Calculated properties

Q: What does DFT (PBEsol) give for a (0001) thin film of Cu₄Co (slab thickness ca. 10 Å, Miller indices {111} referred to the underlying cubic lattice)?
A: The density of states within about 0.2 eV of the Fermi energy is 0.563 states/eV per atom, the spin polarization near the Fermi level is -37.05 % and the largest local magnetic moment (spin contribution) is 1.488 Bohr magnetons.

Task: estimate the hybrid DFT (HSE06) result for a (001)-oriented surface of monoclinic MnMo₂V₆ (space group No. 12) (6.3 Å thick film).
Answer: density of states within about 0.2 eV of the Fermi energy 0.521 states/eV per atom

Q: What does MVS give for a (101̄0) thin film of Ga₂InNi₂ (≈11-Å-thick layer with the outermost Ga substituted by Zn, indices in the ordered crystal's lattice basis)?
A: The density of states within about 0.2 eV of the Fermi energy is 0.452 states/eV per atom.

Task: estimate the SOGGA result for the (100) surface of AgAl (space group P4/mmm) (12.8 Å film).
Answer: density of states within about 0.2 eV of the Fermi energy 0.335 states/eV per atom